{"compound": "rhombohedral Gd-Ag-Al compound Gd3Ag2Al7", "space_group": "R-3m, #166", "method": "PBE+U", "net spin moment [μB/atom]": 1.85}
{"compound": "hexagonal Mn2BiCl (manganese bismuth chloride)", "space_group": "P-6m2, #187", "method": "PBE", "net spin moment [μB/atom]": 0.00}
{"compound": "VCuCl2F", "space_group": "C2/m", "method": "HSE06", "net spin moment [μB/atom]": 0.00}
{"compound": "tetragonal NaCo2BiO4 (sodium cobalt bismuth oxide)", "space_group": "P4/nmm, #129", "method": "r²SCAN", "net spin moment [μB/atom]": 0.00}
{"compound": "monoclinic Fe-Pt-Ni compound Fe3PtNi2", "space_group": "C2/m, #12", "system": "+1% biaxial strain in the (001) plane", "method": "revPBE", "net spin moment [μB/atom]": 1.66}
{"compound": "rhombohedral Fe-Ru-Ni compound Fe2RuNi2", "space_group": "R-3m, #166", "method": "PBEsol", "net spin moment [μB/atom]": 1.05}
{"compound": "orthorhombic Sr2Mn2O5 (strontium manganese oxide)", "space_group": "Pbam, #55", "system": "+1.5% biaxial strain in the (010) plane, other dimensions held", "method": "PBEsol", "remark": "not the ground state", "net spin moment [μB/atom]": 0.89}
{"compound": "tetragonal Ba2FeNbO6 (barium ferroniobate)", "space_group": "P4/mmm, #123", "system": "P4/mmm order with 67% unlike pairs", "method": "TPSS", "net spin moment [μB/atom]": 0.43}
{"compound": "Bi2FeAlO6", "space_group": "C2/m", "method": "WC", "remark": "doubtful", "net spin moment [μB/atom]": 0.25}
{"compound": "hexagonal VHI", "space_group": "P6_3/mmc, #194", "system": "at 2 GPa", "method": "AM05", "net spin moment [μB/atom]": 1.00}
{"compound": "tetragonal VO2 (vanadium(IV) oxide)", "space_group": "I4/mmm, #139", "method": "revPBE", "net spin moment [μB/atom]": 0.34}
{"compound": "GdCo2GeSi", "space_group": "I4mm", "method": "PBEsol", "net spin moment [μB/atom]": 1.42}